- a-SiO₂ with a surface OH coverage of 4.1 per nm², tetrakis(dimethylamido)hafnium adsorbed on a full inhibitor layer of methanesulfonic acid (bound by MeSO3H + OH* → CH3SO3* + H2O; 3.4 per nm²), surface cell area 1.45 nm², p = 10 Pa: transition-state theory on rev-vdW-DF2//r2SCAN+rVV10 (remark: not checked against measurements; one patch of a glass that a learned potential made; the adsorbed precursor has a lower state, perhaps behind a barrier; the slab has a lower form; with estimated vibrations) lg θ_eq for molecular adsorption at 250 °C, with no reactions considered -11.9
- clean (110) surface of tungsten, MoCl5 adsorbed, surface cell area 1.13 nm², p = 10 Pa: transition-state theory on rev-vdW-DF2//r2SCAN+rVV10 (remark: this method missed its lab check on desorption; a lower, reacted state exists; its electronic state is in doubt) lg θ_eq for molecular adsorption at 250 °C, with no reactions considered 0.0